First-principles data

crystal, symmetry, method, long-wavelength index of refraction, clamped-ion dielectric permittivity ε(∞), refractive index at 589 nm, birefringence in the long-wavelength limit, birefringence Δn at 589 nm, optical absorption edge at 1 μm⁻¹ (direct transitions only) [eV]
orthorhombic YAgSnS3, "Pnma, no. 62", r2SCAN shifted to the HSE06 gap, 2.83, 7.99, 3.24, 0.204, 0.427, 1.95